Relaxed structures from a DFT study of interstitial C near the interface of amorphous HfO2 on amorphous InGaZn4O7

They can include metastable forms and reference structures, such as a clean host or a free molecule. Learned potentials proposed many of the starting structures, and made any amorphous part.

A periodic cell (CGa11Hf40In11O157Zn44, charge +4), relaxed in r2SCAN:
264
Lattice="11 0 0 0 11 0 0 0 26.5684" pbc="T T T"
O 4.415 8.51 0.107
O 10.928 7.064 0.542
O 2.939 6.357 0.623
O 9.75 9.467 0.829
In 1.539 2.436 0.981
O 6.742 8.945 0.989
Zn 0.252 10.688 1.065
Zn 7.351 7.096 1.151
O 6.209 5.525 1.311
Zn 5.907 1.766 1.515
O 1.22 4.415 1.494
Zn 2.91 8.298 1.486
O 5.17 10.962 1.52
O 1.909 9.884 1.58
In 8.024 10.449 1.622
O 10.894 1.494 2.002
Zn 4.452 5.928 1.993
Zn 10.195 7.873 2.205
Zn 3.356 10.983 2.245
O 7.836 1.406 2.259
O 2.67 1.781 2.581
O 5.368 3.265 2.558
Zn 5.558 9.09 2.643
O 8.922 4.078 2.665
Zn 6.949 4.324 2.706
Ga 9.334 2.318 2.768
O 8.444 7.226 2.785
O 4.257 7.721 2.864
Zn 1.466 5.123 3.244
O 3.447 5.367 3.607
O 0.127 6.478 3.636
O 7.094 9.935 3.608
Zn 0.997 1.789 3.782
In 3.763 3.19 3.811
O 10.287 9.134 3.896
O 4.082 10.46 4.038
In 9.068 5.67 4.122
Zn 5.846 0.216 4.424
O 9.995 1.825 4.499
O 1.731 3.488 4.459
Zn 8.257 8.675 4.516
O 7.12 4.831 4.618
Ga 3.62 6.976 4.629
O 2.217 8.303 4.57
Zn 10.186 10.888 4.724
Ga 0.429 7.916 4.767
O 5.079 2.015 5.038
O 1.31 0.237 5.118
Ga 2.778 9.969 5.181
Zn 6.426 3.313 5.492
O 8.304 7.146 5.679
O 5.085 7.335 5.684
Zn 1.073 4.644 5.942
O 10.083 4.913 5.857
Zn 9.599 3.022 6.108
Zn 6.554 6.097 6.083
O 8.932 10.323 6.097
O 2.423 6.05 6.246
O 6.051 10.805 6.408
O 0.116 7.883 6.574
Ga 1.206 1.296 6.67
O 7.814 2.362 6.735
Zn 5.414 8.936 6.707
Zn 4.712 1.262 6.782
Ga 7.744 0.447 6.939
O 0.481 2.943 6.944
O 5.388 4.451 6.878
O 3.339 9.431 6.889
In 9.502 6.512 7.322
O 2.887 1.082 7.402
Zn 10.238 9.509 7.371
Zn 3.743 5.242 7.458
Zn 2.022 7.615 7.535
O 0.111 0.254 7.734
O 7.675 5.451 7.967
O 6.403 8.287 8.314
In 6.631 3.59 8.41
O 5.262 1.976 8.522
Ga 2.697 10.409 8.451
Zn 0.656 3.831 8.736
O 10.723 5.529 8.743
O 7.762 0.214 8.755
O 3.529 6.842 8.827
O 9.44 8.35 8.777
O 1.496 9.037 8.828
O 2.626 4.101 8.866
Zn 3.341 2.316 9.195
Zn 4.667 8.318 9.358
Ga 0.262 0.88 9.467
Zn 5.829 0.471 9.567
In 6.75 6.412 9.555
O 4.252 10.212 9.56
O 2.074 0.727 9.827
In 7.753 9.291 9.802
O 10.708 2.551 9.864
O 5.379 4.849 10.056
In 10.981 8.911 10.294
Zn 8.328 1.29 10.444
O 7.388 3.039 10.413
In 3.316 5.444 10.411
Ga 10.295 5.879 10.467
O 10.149 10.857 10.471
O 6.077 7.967 10.804
O 8.435 6.091 10.866
O 4.035 2.094 11.062
O 0.528 7.077 11.112
O 6.942 10.937 11.1
Zn 5.576 3.281 11.338
In 3.403 10.966 11.451
Zn 8.426 4.219 11.576
O 8.977 8.843 11.554
O 10.416 4.507 11.73
Zn 10.749 2.574 11.819
O 1.642 9.731 11.838
O 2.283 4.523 12.06
O 3.719 6.83 12.101
Zn 2.061 7.881 12.157
Zn 9.383 10.569 12.327
O 9.084 1.531 12.373
Zn 2.68 2.6 12.445
Zn 8.273 7.339 12.494
Ga 5.17 7.944 12.455
O 4.742 9.736 12.578
Zn 6.415 10.787 12.948
Zn 0.615 5.358 13.043
O 0.952 1.748 13.101
O 5.121 3.962 13.182
O 3.681 0.937 13.437
O 6.514 7.073 13.393
Zn 1.066 10.795 13.433
O 8.161 4.092 13.512
Zn 3.5 5.109 13.504
O 6.52 1.607 13.81
O 1.374 7.06 13.798
Ga 8.256 2.251 13.896
Zn 6.468 5.124 13.857
O 9.495 6.643 13.876
O 10.252 9.976 14.051
Zn 10.726 8.06 14.239
O 7.238 9.625 14.317
O 2.849 3.155 14.514
Zn 4.009 10.259 14.516
Hf 4.756 2.27 14.639
O 10.892 4.227 14.614
O 4.489 8.253 14.719
O 2.095 9.643 14.684
Hf 1.035 2.626 15.109
Hf 9.214 5.192 15.213
O 9.391 1.592 15.267
O 3.168 5.719 15.313
Hf 2.651 7.633 15.366
O 7.228 5.971 15.52
Hf 6.49 7.922 15.481
Hf 8.768 10.268 15.502
O 4.634 0.727 16.02
O 1.122 0.854 15.963
O 7.895 3.711 16.05
O 5.032 3.762 16.076
O 0.558 8.033 16.15
O 8.48 8.34 16.158
O 7.409 0.503 16.37
Hf 1.218 10.005 16.545
O 1.621 3.502 16.895
O 5.371 6.766 16.941
Hf 3.32 4.645 17.022
O 2.939 8.899 16.995
O 5.873 9.227 17.026
Hf 8.481 2.167 17.115
O 9.731 5.915 17.062
O 10.167 10.018 17.105
Hf 6.5 4.943 17.233
Hf 5.754 0.189 17.557
Hf 10.047 7.838 17.554
O 9.965 3.232 17.926
O 2.89 6.434 17.998
Hf 4.436 8.102 18.168
O 4.886 4.59 18.403
O 7.426 3.433 18.479
O 7.746 0.791 18.723
O 7.578 6.094 18.67
O 1.393 10.264 18.671
C 1.153 0.535 18.761
O 10.935 0.949 18.79
O 2.088 1.382 18.775
Hf 0.746 3.124 18.842
O 8.746 8.688 18.909
O 4.604 10.114 18.93
O 5.25 1.726 19.163
O 2.515 4.12 19.158
Hf 9.084 4.828 19.166
O 0.526 7.716 19.226
O 0.137 5.006 19.456
Hf 9.216 10.6 19.611
Hf 1.875 6.071 19.803
O 5.625 7.561 19.777
Hf 4.359 3.582 20.026
Hf 7.628 7.656 20.227
Hf 7.233 2.156 20.347
O 2.965 7.838 20.374
Hf 4.393 0.229 20.55
O 8.788 3.583 20.643
Hf 1.331 9.095 20.695
O 0.436 2.549 20.804
O 8.997 6.32 20.816
O 8.918 1.085 20.91
O 10.743 10.285 20.896
O 2.423 10.825 20.893
O 6.027 3.7 21.091
O 3.632 5.317 21.088
O 3.578 2.108 21.2
O 8.243 9.57 21.176
O 6.235 0.609 21.327
Hf 4.691 7.464 21.628
O 4.727 9.579 21.809
Hf 1.762 1.475 21.854
O 1.314 5.97 22.085
O 6.704 8.022 22.131
O 10.952 8.041 22.091
Hf 9.693 2.489 22.187
O 5.72 5.954 22.624
Hf 9.941 6.189 22.623
O 7.649 2.513 22.673
Hf 6.571 10.089 22.65
Hf 9.903 9.839 22.792
O 1.82 9.445 22.871
O 0.037 0.996 22.961
O 10.269 4.254 22.957
Hf 2.933 4.829 22.998
O 1.75 3.272 23.085
Hf 6.444 4.163 23.078
O 3.522 7.142 23.297
O 8.141 5.511 23.507
Hf 1.481 7.564 23.513
O 8.305 10.861 23.54
O 8.91 8.104 23.631
O 2.488 1.004 23.745
O 4.545 3.578 23.664
O 5.771 0.701 24.127
Hf 7.016 7.154 24.11
O 9.554 2.184 24.497
O 10.895 6.652 24.548
O 6.076 8.976 24.458
Hf 0.661 2.359 24.64
O 10.855 9.561 24.604
Hf 7.637 1.456 24.698
Zn 9.182 4.188 24.823
O 2.332 5.645 24.776
Hf 1.916 10.353 24.813
Hf 4.11 1.894 24.887
O 7.26 3.553 25.025
O 5.588 6.059 25.214
O 2.191 8.374 25.269
Hf 3.861 7.059 25.487
O 2.444 2.831 25.741
O 10.959 3.989 25.715
Hf 9.851 8.102 25.679
O 3.702 10.96 25.684
O 8.13 7.138 25.893
O 0.83 0.75 25.96
Hf 5.549 10.107 26.161
O 7.355 0.281 26.283
Zn 5.995 4.366 26.325
O 5.253 2.519 26.362
Hf 1.054 5.562 26.435

A periodic cell (CGa11Hf40In11O157Zn44, charge +3, net moment 1 μB), relaxed in r2SCAN:
264
Lattice="11 0 0 0 11 0 0 0 26.5684" pbc="T T T"
O 4.41 8.54 0.089
O 2.911 6.433 0.617
O 10.916 7.129 0.568
O 9.723 9.534 0.831
In 1.517 2.48 0.957
O 6.732 8.999 0.983
Zn 0.234 10.738 1.073
Zn 7.328 7.144 1.167
O 6.177 5.574 1.303
Zn 5.875 1.807 1.473
O 1.218 4.46 1.477
Zn 2.895 8.348 1.453
O 5.141 10.998 1.532
O 1.888 9.93 1.593
In 7.997 10.51 1.626
O 10.877 1.546 2.007
Zn 4.419 5.995 1.971
Zn 10.178 7.923 2.22
Zn 3.331 0.026 2.262
O 7.81 1.458 2.285
O 5.361 3.296 2.543
O 2.652 1.832 2.563
Zn 5.545 9.139 2.637
O 8.907 4.123 2.677
Zn 6.929 4.371 2.7
Ga 9.317 2.361 2.78
O 8.428 7.269 2.799
O 4.24 7.779 2.861
Zn 1.456 5.164 3.228
O 3.439 5.414 3.597
O 7.082 9.973 3.614
O 0.116 6.51 3.652
Zn 0.986 1.834 3.777
In 3.755 3.234 3.793
O 10.281 9.17 3.91
In 9.054 5.71 4.138
O 4.065 10.516 4.055
Zn 5.839 0.264 4.424
O 9.988 1.863 4.507
O 1.724 3.533 4.45
Zn 8.245 8.716 4.531
O 7.101 4.878 4.617
Ga 3.619 7.021 4.622
O 2.211 8.343 4.582
Zn 10.183 10.926 4.743
Ga 0.425 7.949 4.777
O 5.068 2.065 5.038
O 1.307 0.282 5.121
Ga 2.771 10.006 5.198
Zn 6.42 3.357 5.501
O 8.303 7.183 5.696
O 5.083 7.38 5.68
Zn 1.069 4.682 5.938
O 10.076 4.95 5.874
Zn 9.598 3.056 6.12
Zn 6.551 6.141 6.099
O 8.929 10.358 6.113
O 2.422 6.079 6.249
O 6.049 10.843 6.407
O 0.121 7.917 6.584
Ga 1.213 1.331 6.68
O 7.811 2.399 6.737
Zn 5.414 8.974 6.718
Zn 4.707 1.298 6.78
O 0.486 2.978 6.941
O 5.399 4.497 6.891
O 3.33 9.465 6.906
Ga 7.738 0.482 6.957
In 9.508 6.55 7.349
O 2.889 1.113 7.422
Zn 10.238 9.54 7.396
Zn 3.742 5.27 7.463
Zn 2.014 7.639 7.552
O 0.129 0.275 7.737
O 7.69 5.481 7.988
O 6.41 8.311 8.313
In 6.639 3.622 8.424
O 5.273 2.006 8.512
Ga 2.693 10.432 8.478
Zn 0.655 3.865 8.741
O 7.762 0.249 8.77
O 10.756 5.584 8.771
O 3.526 6.864 8.822
O 9.454 8.367 8.787
O 2.631 4.119 8.875
O 1.498 9.053 8.861
Zn 3.347 2.332 9.212
Zn 4.673 8.333 9.355
Ga 0.265 0.897 9.475
Zn 5.802 0.514 9.596
In 6.78 6.433 9.592
O 4.245 10.222 9.589
O 10.694 2.57 9.835
In 7.761 9.322 9.806
O 2.072 0.734 9.852
O 5.386 4.879 10.066
In 0.004 8.913 10.346
O 7.403 3.073 10.42
In 3.314 5.477 10.412
Zn 8.304 1.308 10.493
Ga 10.325 5.912 10.505
O 10.163 10.854 10.463
O 6.072 7.995 10.799
O 8.462 6.112 10.896
O 4.087 2.071 11.044
O 6.916 10.948 11.1
O 0.557 7.098 11.195
Zn 5.596 3.295 11.341
O 8.969 8.854 11.539
In 3.394 10.949 11.496
Zn 8.448 4.241 11.608
O 10.449 4.527 11.74
Zn 10.749 2.591 11.789
O 1.658 9.745 11.968
O 2.336 4.519 12.079
O 3.726 6.857 12.099
Zn 9.459 10.576 12.325
O 9.099 1.537 12.392
Zn 2.728 2.613 12.426
Zn 2.063 7.904 12.356
Ga 5.201 7.937 12.455
Zn 8.343 7.361 12.559
O 4.745 9.713 12.657
O 1.01 1.822 13.004
Zn 6.449 10.767 12.959
Zn 0.639 5.343 13.095
O 5.114 3.925 13.178
O 3.639 0.941 13.425
Zn 3.574 5.209 13.441
O 6.528 7.035 13.38
O 8.172 4.09 13.524
Zn 1.15 10.764 13.636
O 6.573 1.584 13.808
Zn 6.476 5.068 13.891
Ga 8.296 2.268 13.961
O 9.508 6.655 13.958
O 1.444 6.963 13.95
O 10.27 9.901 13.985
O 7.261 9.578 14.283
Zn 10.817 8.016 14.366
Hf 4.778 2.206 14.612
O 10.907 4.253 14.624
Zn 4.043 10.158 14.583
O 2.859 3.101 14.796
O 4.509 8.168 14.879
O 2.222 9.459 14.88
Hf 0.905 2.53 15.03
O 9.545 1.667 15.261
Hf 9.225 5.159 15.305
O 3.368 5.611 15.274
Hf 6.509 7.877 15.442
Hf 8.823 10.267 15.438
O 1.102 0.634 15.511
O 7.207 5.917 15.539
Hf 2.661 7.449 15.676
O 4.709 0.654 15.966
O 5.144 3.607 16.089
O 7.967 3.682 16.107
O 8.475 8.365 16.164
O 7.541 0.569 16.345
O 0.651 8.035 16.286
Hf 1.335 10.092 16.68
Hf 3.223 4.271 16.802
O 1.461 3.141 16.885
O 10.236 10.013 16.894
O 5.454 6.784 17.018
O 6.027 9.301 16.972
O 9.717 6.028 17.067
Hf 8.677 2.119 17.257
Hf 6.472 4.88 17.269
O 2.986 8.791 17.287
Hf 5.895 0.268 17.525
Hf 10.012 7.932 17.5
O 2.519 6.095 17.615
O 9.984 3.611 17.792
O 2.283 0.534 18.124
Hf 4.72 8.263 18.132
O 4.756 4.516 18.343
O 10.252 1.25 18.39
O 7.466 3.421 18.523
O 7.589 6.135 18.71
O 7.675 0.761 18.777
Hf 0.571 2.885 18.779
O 0.805 10.017 18.845
O 2.447 3.799 18.991
O 8.886 8.828 18.995
O 4.9 10.156 18.952
C 1.683 0.041 19.162
O 5.245 1.737 19.164
Hf 9.123 4.904 19.174
O 0.434 7.442 19.23
Hf 1.895 5.859 19.524
O 0.186 4.802 19.596
Hf 9.421 10.798 19.561
O 5.663 7.623 19.825
Hf 4.222 3.454 19.967
Hf 7.696 7.753 20.273
O 2.421 10.558 20.281
Hf 7.231 2.204 20.356
O 2.864 7.671 20.368
Hf 4.496 0.24 20.537
Hf 1.13 8.775 20.546
O 8.811 3.602 20.634
O 0.384 2.289 20.793
O 9.028 6.393 20.855
O 8.887 1.085 20.977
O 3.32 1.856 21.045
O 3.365 5.107 21.011
O 5.899 3.643 21.08
O 10.912 10.461 21.054
O 8.331 9.588 21.299
O 6.252 0.638 21.367
Hf 4.642 7.537 21.624
Hf 1.533 0.985 21.765
O 4.684 9.63 21.824
O 10.873 8.12 22.088
Hf 9.672 2.531 22.198
O 6.681 8.07 22.154
O 1.163 6.041 22.282
O 5.625 5.984 22.515
O 7.62 2.587 22.663
Hf 9.945 6.231 22.672
Hf 6.603 10.114 22.679
O 1.819 9.634 22.779
Hf 9.861 9.937 22.805
O 1.609 3.236 23.023
Hf 6.343 4.215 23.027
O 10.207 4.286 22.995
Hf 2.713 4.809 22.953
O 10.94 0.981 23.084
O 3.459 7.247 23.274
O 8.074 5.559 23.474
Hf 1.442 7.73 23.519
O 4.453 3.61 23.608
O 8.264 10.915 23.622
O 2.469 1.024 23.67
O 8.886 8.149 23.696
O 5.729 0.752 24.129
Hf 7.015 7.195 24.128
O 9.492 2.249 24.533
O 6.069 9.029 24.473
Hf 0.615 2.43 24.615
O 10.892 6.73 24.594
O 10.9 9.535 24.589
Hf 7.574 1.54 24.714
Hf 4.066 1.952 24.832
Zn 9.11 4.237 24.827
O 2.331 5.681 24.797
Hf 1.901 10.451 24.829
O 7.184 3.622 25.004
O 5.556 6.093 25.164
O 2.214 8.47 25.253
Hf 3.83 7.095 25.443
O 3.669 0.03 25.697
O 2.397 2.873 25.699
O 10.917 4.058 25.71
Hf 9.821 8.151 25.7
O 8.109 7.145 25.917
O 0.806 0.807 25.971
Hf 5.511 10.16 26.158
O 7.288 0.379 26.316
O 5.19 2.577 26.335
Zn 5.937 4.42 26.312
Hf 1.026 5.623 26.419

A periodic cell (CGa11Hf40In11O157Zn44, charge +3, net moment 1 μB), relaxed in r2SCAN:
264
Lattice="11 0 0 0 11 0 0 0 26.5684" pbc="T T T"
O 4.383 8.598 0.172
O 10.987 7.193 0.511
O 2.955 6.471 0.619
O 9.761 9.568 0.783
In 1.606 2.469 0.976
O 6.753 8.98 0.954
Zn 0.29 10.77 1.024
Zn 7.362 7.138 1.208
O 6.194 5.587 1.274
O 5.181 0.022 1.532
Zn 5.941 1.813 1.488
O 1.329 4.457 1.503
Zn 2.907 8.37 1.565
In 8.02 10.495 1.609
O 1.883 9.943 1.666
O 10.929 1.567 1.951
Zn 4.449 5.984 1.991
O 7.86 1.468 2.203
Zn 10.242 7.931 2.213
Zn 3.37 0.016 2.288
O 5.334 3.333 2.441
O 2.704 1.82 2.584
O 8.924 4.13 2.634
Ga 9.359 2.371 2.738
Zn 6.939 4.358 2.682
Zn 5.593 9.106 2.651
O 8.489 7.275 2.778
O 4.282 7.759 2.886
Zn 1.491 5.149 3.284
O 3.478 5.398 3.606
O 0.149 6.51 3.618
O 7.125 9.97 3.592
Zn 1.019 1.823 3.781
In 3.805 3.232 3.813
O 10.316 9.16 3.894
In 9.079 5.704 4.122
O 4.109 10.483 4.058
Zn 5.877 0.242 4.431
O 10.017 1.856 4.46
O 1.756 3.517 4.458
O 7.117 4.868 4.584
O 2.239 8.326 4.561
Zn 8.295 8.737 4.562
Ga 3.639 6.991 4.662
Zn 10.221 10.919 4.731
Ga 0.454 7.937 4.771
O 5.131 2.054 5.008
O 1.332 0.267 5.115
Ga 2.796 9.987 5.195
Zn 6.484 3.344 5.512
O 8.332 7.169 5.679
O 5.118 7.361 5.689
O 10.106 4.937 5.851
Zn 1.099 4.661 5.954
Zn 9.631 3.039 6.101
Zn 6.582 6.121 6.098
O 8.956 10.329 6.092
O 2.458 6.069 6.231
O 6.073 10.829 6.406
O 0.149 7.897 6.578
Ga 1.238 1.314 6.681
O 7.852 2.374 6.731
Zn 5.439 8.959 6.718
Zn 4.738 1.305 6.767
O 0.502 2.96 6.94
O 5.428 4.466 6.883
O 3.345 9.434 6.902
Ga 7.77 0.459 6.95
In 9.532 6.53 7.34
O 2.918 1.089 7.41
Zn 10.268 9.519 7.393
Zn 3.771 5.244 7.452
Zn 2.041 7.63 7.549
O 0.136 0.265 7.732
O 7.713 5.463 7.97
O 6.434 8.296 8.314
In 6.675 3.592 8.422
O 5.288 1.987 8.519
Ga 2.713 10.414 8.468
Zn 0.664 3.845 8.742
O 7.783 0.225 8.765
O 10.767 5.565 8.775
O 3.542 6.848 8.806
O 9.479 8.36 8.798
O 2.643 4.097 8.857
O 1.51 9.043 8.861
Zn 3.365 2.313 9.206
Zn 4.691 8.316 9.339
Ga 0.271 0.88 9.472
Zn 5.829 0.475 9.573
In 6.781 6.412 9.568
O 4.259 10.203 9.587
O 2.081 0.72 9.842
O 10.706 2.554 9.844
In 7.783 9.301 9.813
O 5.391 4.862 10.077
In 0.017 8.91 10.346
O 7.412 3.045 10.436
In 3.316 5.456 10.387
Zn 8.324 1.284 10.489
Ga 10.319 5.896 10.504
O 10.169 10.859 10.491
O 6.088 7.978 10.798
O 8.455 6.102 10.897
O 4.069 2.06 11.065
O 6.932 10.932 11.105
O 0.541 7.084 11.206
Zn 5.594 3.27 11.329
In 3.395 10.935 11.478
Zn 8.437 4.231 11.61
O 8.984 8.852 11.579
O 10.434 4.506 11.745
Zn 10.727 2.566 11.792
O 1.645 9.729 11.954
O 2.32 4.497 12.07
O 3.718 6.849 12.092
Zn 2.047 7.883 12.335
O 9.092 1.517 12.428
Zn 2.696 2.592 12.424
Ga 5.191 7.939 12.427
Zn 9.455 10.565 12.363
Zn 8.304 7.345 12.54
O 4.744 9.713 12.655
O 0.98 1.779 13.035
Zn 6.443 10.766 12.955
Zn 0.65 5.3 13.076
O 5.118 3.907 13.185
O 3.595 0.913 13.445
Zn 3.591 5.197 13.386
O 6.498 7.063 13.407
O 8.155 4.087 13.538
Zn 1.142 10.772 13.611
O 6.551 1.571 13.833
Zn 6.461 5.09 13.871
O 1.411 6.936 13.94
Ga 8.273 2.258 13.969
O 9.448 6.652 13.968
O 10.258 9.916 14.087
Zn 10.771 7.993 14.313
O 7.238 9.613 14.342
Hf 4.749 2.208 14.604
O 10.881 4.242 14.621
Zn 3.985 10.163 14.566
O 2.825 3.1 14.785
O 2.139 9.435 14.809
O 4.474 8.201 14.885
Hf 0.857 2.502 15.041
O 3.423 5.624 15.219
O 9.536 1.683 15.291
Hf 9.2 5.148 15.286
O 7.163 5.938 15.543
Hf 6.455 7.901 15.477
Hf 8.774 10.236 15.508
Hf 2.643 7.428 15.613
O 1.112 0.636 15.657
O 4.648 0.665 15.982
O 5.108 3.569 16.113
O 7.924 3.691 16.108
O 0.535 8.023 16.246
O 8.429 8.367 16.214
O 7.507 0.568 16.365
Hf 1.225 9.953 16.613
Hf 3.197 4.293 16.738
O 1.418 3.219 16.841
O 5.425 6.858 17.044
O 9.647 6.002 17.084
O 5.959 9.341 17.06
O 10.175 9.99 17.15
Hf 8.646 2.136 17.248
O 2.941 8.83 17.177
Hf 6.466 4.929 17.252
Hf 5.815 0.298 17.539
O 2.464 6.162 17.507
Hf 9.946 7.878 17.587
O 9.953 3.612 17.78
Hf 4.611 8.301 18.174
O 4.736 4.656 18.272
O 10.214 1.256 18.413
O 7.458 3.435 18.537
O 2.08 1.195 18.699
Hf 0.571 2.938 18.738
O 7.521 6.098 18.735
O 7.583 0.785 18.767
O 1.356 10.093 18.785
O 2.45 3.901 18.913
O 8.719 8.778 19.001
O 4.633 10.268 18.957
O 5.233 1.804 19.169
Hf 9.069 4.871 19.183
O 0.407 7.57 19.239
C 1.898 0.127 19.294
Hf 1.853 5.954 19.43
Hf 9.284 10.767 19.444
O 0.157 4.881 19.553
O 5.648 7.698 19.834
Hf 4.273 3.62 19.889
O 2.925 7.787 20.194
Hf 7.203 2.229 20.346
Hf 7.643 7.71 20.333
Hf 4.496 0.344 20.612
O 2.259 10.919 20.554
O 8.799 3.608 20.713
Hf 1.126 8.863 20.706
O 0.327 2.419 20.751
O 9.045 6.35 20.791
O 10.699 10.27 20.828
O 8.862 1.066 20.922
O 3.246 5.176 20.91
O 5.951 3.749 21.02
O 3.55 2.112 21.114
O 6.262 0.648 21.38
O 8.187 9.543 21.352
Hf 4.572 7.631 21.599
O 4.694 9.689 21.844
Hf 1.754 1.754 21.916
O 10.714 8.058 22.133
O 6.586 7.942 22.233
Hf 9.55 2.387 22.259
O 1.187 6.044 22.272
O 5.192 5.832 22.412
Hf 10.068 6.003 22.515
O 1.811 9.392 22.63
O 7.539 2.616 22.693
Hf 9.781 9.95 22.745
Hf 6.589 10.092 22.752
O 0.092 1.073 23.043
Hf 6.369 4.312 22.986
Hf 3.07 5.059 22.95
O 1.822 3.351 23.123
O 10.289 4.106 23.109
O 3.376 7.231 23.245
O 8.02 5.704 23.291
O 8.282 0.152 23.472
O 2.761 0.883 23.505
Hf 1.309 7.671 23.595
O 4.537 3.616 23.661
O 8.626 8.601 23.932
O 5.725 0.663 24.143
Hf 7.063 7.264 24.263
O 10.644 6.714 24.471
O 5.888 8.971 24.498
O 10.964 9.492 24.477
O 9.458 2.227 24.623
Hf 0.535 2.573 24.666
Hf 1.907 10.494 24.682
Hf 7.493 1.61 24.771
Hf 4.085 1.933 24.83
O 2.27 5.789 24.807
Zn 9.131 4.301 24.923
O 7.269 3.774 24.976
O 5.528 6.124 25.109
O 2.254 8.558 25.203
Hf 3.835 7.217 25.465
O 3.616 0.069 25.737
O 2.428 2.868 25.69
Hf 9.793 8.231 25.692
O 0.817 0.834 25.843
O 10.9 4.122 25.8
O 8.187 7.042 25.954
O 5.451 2.477 26.2
Hf 5.484 10.199 26.18
O 7.335 0.291 26.257
Zn 5.986 4.447 26.297
Hf 1.091 5.65 26.508
